Computed values

ZnAg2SiSSe3 [Cm], keeping the Ag2CdSiSSe3 lattice
functional: GGA-PBEsol
remark: doubtful: the gap is so narrow that the bands may be inverted
conduction-band effective mass: 0.07 m_e

Ti4Mg2CN [P-3m1]
functional: r2SCAN-L
computed energy gap: 0.00 eV